Simulation summary

* ordered Mg0.5Zn1.5Pd [P6/mmm, hexagonal]: rev-vdW-DF2 cell volume per atom 16.2 Å³/atom
* Mg2SeTe [P3m1], -0.5% biaxial strain in the (0001) plane: CHGNet 0.3.0 (machine-learned potential) cell volume per atom 30.4 Å³/atom